First-principles data

Compound  Symmetry  System  experiment  Theory  ΔHf [eV atom⁻¹]
tetragonal Mo54C  P-4m2  non-spin-polarized  -  DFT-r2SCAN  0.1
tetragonal TiNb7Si8O32  I-42m  -  -  DFT-r2SCAN  -2.8
hexagonal gallium telluride  -  non-spin-polarized  GaTe (C2/m): formation enthalpy -78 kJ/mol (298 K, calorimetry)  r2SCAN+rVV10  -0.4
hexagonal Hf2Ga3C4  P63/mmc  -  -  DFT-r2SCAN  -0.2
triclinic BiZrO3F  P-1  -  -  r2SCAN+rVV10  -2.8
monoclinic AcSnSe3  P21/c  -  -  r2SCAN+rVV10  -1.3
Zr30RuSn18Si5  R-3m  -  -  DFT-r2SCAN  -0.8
rhombohedral CsAg  R-3m  -  -  r2SCAN+rVV10  0.1
triclinic Ag8Cd15Al8ReO32  P1  -  -  DFT-r2SCAN  -1.6
tetragonal Ti2Pd9Bi  P4/mmm  -  -  DFT-r2SCAN  -0.5
orthorhombic Ce2Co3Ge5  Ibam  -  -  DFT-r2SCAN  -0.5
tetragonal LiGd  P4/nmm  -  -  DFT-r2SCAN  0.1
monoclinic Er3OS2F3  Cc  -  -  DFT-r2SCAN  -3.6
Zn2GeSiAs4  I-4  -  -  DFT-HSE06  -0.2
2H-niobium diselenide  -  -  -  rev-vdW-DF2  -0.9
MgMoTeO6  P21212  -  -  r2SCAN+rVV10  -2.0
tetragonal MgNiO2  P4/mmm  -  -  DFT-HSE06  -2.2
orthorhombic Sr2MgP2  Cmc21  -  -  r2SCAN+rVV10  -1.2
monoclinic Al2Te5  C2/m  -  -  r2SCAN+rVV10  -0.4
tetragonal Tl2CdGeTe4  I-42m  -  -  DFT-HSE06  -0.3
La5V2O12  C2  -  -  r2SCAN+U  -3.4
triclinic ScSeS  P-1  -  -  DFT-r2SCAN  -1.7
triclinic BiCo8O4(PO4)3F4  P1  -  -  r2SCAN+U  -1.9
tetragonal BaAg2SnS4  I-42m  -  -  DFT-HSE06  -0.9